Simulation summary

Al2LaLuO6 in No. 123 was studied in OFR2, where its enthalpy of formation equals -3.31 eV/atom.
CaGaLaSn in No. 38 was studied in SG4, where its enthalpy of formation equals -0.69 eV/atom.
Mo4STe9Zr in No. 8 was studied in rVV10, where its enthalpy of formation equals -0.33 eV/atom.
Within HSE06, AsHfSbZr in No. 156 (remark: doubtful: it includes the strain energy of another functional's geometry) is found to have an enthalpy of formation of -1.06 eV/atom.
Cl6NiZn in No. 148 was studied in PBEsol, where its enthalpy of formation equals -0.59 eV/atom.
Within r2SCAN+D3(BJ), Hf2S5SeTi in No. 156 is found to have an enthalpy of formation of -1.71 eV/atom.
Within HSE06+D3(BJ), Hf2TaTe6 in No. 12 is found to have an enthalpy of formation of -0.75 eV/atom.
Within r2SCAN, S2Se2SnV in No. 164 (remark: doubtful: it includes the strain energy of another functional's geometry) is found to have an enthalpy of formation of -0.64 eV/atom.
Within SCAN, TiVN2 in R-3m (remark: doubtful: it includes the strain energy of another functional's geometry) is found to have an enthalpy of formation of -1.58 eV/atom.
CrPd6Rh in No. 123 was studied in PET-OMat-S (machine-learned potential) (remark: not the ground state), where its enthalpy of formation equals 0.01 eV/atom.
bismuth telluride (Bi2Te3) in No. 167 was studied in PBEsol, where its enthalpy of formation equals -0.11 eV/atom. In the lab, Bi2Te3 (hexagonal, R-3m) shows a formation enthalpy of -78.7 kJ/mol (298 K).
Cr3Ta5 in No. 123 was studied in HSE06, where its enthalpy of formation equals 0.30 eV/atom.